First-principles data

GGA-PBE run on Hg2BiCl [R3m], at p = 1.5 GPa finished: electronic DOS in a window of about ±0.2 eV centered on the Fermi energy = 0.197 states/eV per atom
PET-MAD-S 1.6 (machine-learned potential) run on LaBi2 [Cmce] finished: volume per atom = 33.1 A^3/atom